Calculated properties

Crystal; Space group; Functional; Formation energy [eV/atom]; measured
Ni₆GaSn intermetallic; P6̄m2; r2SCAN; -0.18; -
Mg₆In₅Ge (magnesium indium germanide); P2/m; r2SCAN; -0.11; -
Ta4GaSiC2; P-6m2; r2SCAN; -0.57; -
HfTaTc₂ intermetallic; Fm3̄m; r2SCAN; -0.56; -
Ca₃Zn₄Sn₂ intermetallic; C2/m; r2SCAN; -0.48; -
CaI₂·8H₂O; P1̄; r²SCAN+rVV10; -1.18; CaI2(H2O)8 (phase not stated): formation enthalpy = -700.2 kcal/mol (298 K)
Ba2PdPt; P21/m; r2SCAN; -0.72; -
Sc5Sb2P; Pnma; r2SCAN; -1.13; -
SrAgSF; P4/nmm; r2SCAN; -2.27; -
Ca₅La intermetallic; P6̄m2; r2SCAN; 0.01; -
La₂PdP₂ (lanthanum palladium phosphide); P6₃/mmc; r2SCAN; -1.59; -
La4PdPt2; C2/m; r2SCAN; -0.94; -
Hf₅P₆ (hafnium phosphide); C2/m; r2SCAN; -1.30; -
Na₃Pd₃In₂ intermetallic; P6̄2m; r2SCAN; -0.37; -
Rb2Sn(PO4)2; P-3; r2SCAN; -2.35; -
PbSnBr₄ (lead tin bromide); P2/m; r²SCAN+rVV10; -0.90; -
V12CoAl3; Pmmm; r2SCAN; -0.17; -
CsRb₂LaF₆ (cesium rubidium lanthanum fluoride); C2/m; r2SCAN; -3.49; -
Cs₃ErY₂Te₆ (cesium erbium yttrium telluride); C2/m; r²SCAN+rVV10; -1.66; -
RbTbO₂ (rubidium terbium oxide); R3̄m; r2SCAN; -2.95; -
Y₂NiPd intermetallic; Pmc2₁; r2SCAN; -0.63; -
Mg₃PdZn₈ intermetallic; R3m; r2SCAN; -0.22; -
NaZnAsO₄·2H₂O; P1̄; r2SCAN; -1.37; -
Nd₅Ge₃C; P6₃/mcm; r2SCAN; -0.73; -
FeNi₄Pt₄ intermetallic; I4/mmm; r2SCAN; -0.20; -
K₈As₂Se; Immm; r²SCAN+rVV10; -0.68; -
TlAgZrSe₃ (thallium silver zirconium selenide); P2₁/m; r²SCAN+rVV10; -0.96; -
TiBrCl; Pmn2₁; r²SCAN+U+rVV10; -1.67; -
Hg₃Tl intermetallic; Pm3̄m; r2SCAN; -0.04; -
PtAu2; C2/m; r2SCAN; 0.03; -
La₆CoAu₂N (lanthanum cobalt gold nitride); P2₁/c; r2SCAN; -0.64; -
Ca2[B3O4(OH)4]Cl; P21/c; r2SCAN; -2.31; -